DFT results

[LDA] SrMg2FeH8 [P-3m1, No. 164]: formation enthalpy = -0.63 eV/atom